DFT-LDA predicts that VCr in No. 221 has a calculated band gap of 0.00 eV.
r2SCAN+rVV10 gives Fe₅Si in No. 65 a magnetic moment of 2.10 μB/atom.
r2SCAN meta-GGA predicts that Mg₂HgZnTe₂Se₂ in No. 25 has a heat of formation of -0.83 eV per atom.
SevenNet-l3i5 (machine-learned potential) gives W₄GeSi₇ in No. 25 a heat of formation of -0.30 eV per atom.
r2SCAN meta-GGA predicts that HfOSe in P4/nmm has a crystallographic density D_x of 10.33 g/cm³, an average distance from each atom to its closest neighbor of 2.402 Å, a lattice constant a of 3.619 Å, a lattice constant c of 6.713 Å and an average distance from the Se site to its 13 nearest neighbors of 3.009 Å.
vdW-DF3-opt1 gives Pb₄MgS₃Se₂ in No. 107 a V/N of 25.6 Å³ per atom.
r2SCAN meta-GGA predicts that Au₃Cu₅ in No. 65 (-1.2% biaxial strain in the (001) plane) has a minimum optical phonon frequency ω_min at the Γ point (imaginary modes negative) of 57.63 cm⁻¹.
AM05 gives CsK3Au2Bi2 in Pm a ΔE_mix vs. Cmcm Cs₂AuBi and Cmcm K₂AuBi of 8.976 meV atom⁻¹.
MACE-MPA-0 (machine-learned potential) predicts that WMoCo₂ in No. 65 has a Hill shear modulus of 102.5 GPa, a polycrystalline Young's modulus (Hill) of 273.9 GPa, a VRH Poisson's ratio of 0.336, an isotropic aggregate V_P of 5.724 km/s, a polycrystalline transverse sound velocity of 2.843 km/s and a Debye temperature Θ_D from the average sound velocity of 403.8 K.
r2SCAN meta-GGA predicts that Hf₂ZnNi₃Al₂ in No. 115 has a crystallographic density D_x of 9.505 g/cm³, an average distance from each atom to its closest neighbor of 2.628 Å, a lattice constant a of 4.315 Å, a lattice constant c of 6.122 Å and an average distance from the Zn site to its 8 nearest neighbors of 2.672 Å.
OFR2 gives Al₄P₃As in No. 115 (+0.8% uniaxial strain along [100]) a V/N of 21.0 Å³ per atom.
r2SCAN meta-GGA predicts that La3AlO in Pm-3m has a ρ(300 K) of 22.8 micro-ohm cm.
r2SCAN meta-GGA predicts that CoCu5 in P4/mmm (remark: without LO-TO splitting) has an ω_max(Γ) of 262 cm⁻¹.
HISS gives InBNAs in No. 160 (+1.5% shear strain between [1-100] and [0001]) (remark: doubtful) a calculated band gap of 0.52 eV.
SCAN predicts that VFeCoGa in No. 216 (+1.6% biaxial strain in the (001) plane) (remark: doubtful) has a magnetic moment of 0.25 μB/atom.
r2SCAN meta-GGA gives YCdNS in No. 166 a calculated E_g^dir of 0.936 eV.